r2SCAN+rVV10 gives KNbSe2 [Cm] a density of 5.10 g/cm³, an energy above competing phases of 33 meV/atom and a cohesive energy of 4.45 eV/atom.